Computed values

Formula  Symmetry  Functional  Static permittivity, as AMSET was given it  Polar phonon's effective energy [meV]
CuLa3O6  P2/m, #10  phonons at Γ and the response to a field (r2SCAN+U)  18.4  50
LuNaTe2  R-3m, #166  phonons at Γ and the response to a field (r2SCAN+rVV10)  13.3  22
Bi4In2S9  P-3c1, #165  phonons at Γ and the response to a field (r2SCAN+rVV10)  37.3  32
Hg2MgTe3  Cc, #9  phonons at Γ and the response to a field (r2SCAN+rVV10)  15.4  13